Simulation summary

Within r2SCAN+D3(BJ), monoclinic C10H9NO2 in P21, no. 4 (remark: without LO-TO splitting) is found to have a top zone-centre optical mode of 3205 cm^-1.